DFT results

According to r2SCAN+rVV10, RhPdZnGa in F-43m, cubic has an enthalpy of formation of -0.64 eV atom⁻¹.
At the PET-OMAD-S (machine-learned potential) level, Hf₂PdCu in P4/mmm, tetragonal shows an enthalpy of formation of -0.37 eV atom⁻¹.
At the DFT (LDA) level, BaSiF₆ in Fm-3m, cubic (remark: doubtful: it includes the strain energy of another functional's geometry) shows an enthalpy of formation of -3.70 eV atom⁻¹. In experiments on BaSiF6 (R-3m), the formation enthalpy is -2894 kJ/mol, or -3.749 eV/atom (298 K).
At the DFT (r2SCAN) level, SrH₄O₂BrCl in Cm, monoclinic shows an enthalpy of formation of -1.58 eV atom⁻¹.
At the PET-OMAD-S (machine-learned potential) level, Ga3BAsBi3 in Cm shows an enthalpy of formation of 0.19 eV atom⁻¹.
At the r2SCAN-L level, CdScAsS in R3m, rhombohedral shows an enthalpy of formation of -0.95 eV atom⁻¹.
At the MACE-MPA-0 (machine-learned potential) level, Pb3SnS2Se2 in R-3m shows an enthalpy of formation of -0.52 eV atom⁻¹.
At the PET-OMat-S (machine-learned potential) level, GeSi₈C in R3m, rhombohedral shows an enthalpy of formation of 0.20 eV atom⁻¹.
According to PET-OMat-S (machine-learned potential), Zr₂CrAu in Fm-3m, cubic has an enthalpy of formation of -0.10 eV atom⁻¹.
According to DFT (r2SCAN), Sr₂PtAl in R3m, rhombohedral has an enthalpy of formation of -0.71 eV atom⁻¹.
At the PET-MAD-S 1.6 (machine-learned potential) level, beta-CdAg₂I₄ in I-42m, tetragonal shows an enthalpy of formation of -0.62 eV atom⁻¹.
According to rSCAN, β-ZrSi in Cmcm, orthorhombic (remark: doubtful: it includes the strain energy of another functional's geometry) has an enthalpy of formation of -1.00 eV atom⁻¹. Experimentally, ZrSi (phase not stated) has a formation enthalpy of -148 kJ/mol.
At the DFT (PBEsol) level, Mg₂Hg₃Zn₃Te₈ in P3m1, trigonal shows an enthalpy of formation of -0.38 eV atom⁻¹.
At the DFT (PBEsol) level, BaCu₂InS₄ in I222, orthorhombic shows an enthalpy of formation of -0.80 eV atom⁻¹.
At the hybrid DFT (HSE06) level, In₂Ga₃As₂Sb₃ in R3m, rhombohedral shows an enthalpy of formation of -0.26 eV atom⁻¹.
According to PET-OMAD-S (machine-learned potential), MgCd₂BeSSe₃ in Pm, monoclinic has an enthalpy of formation of -0.73 eV atom⁻¹.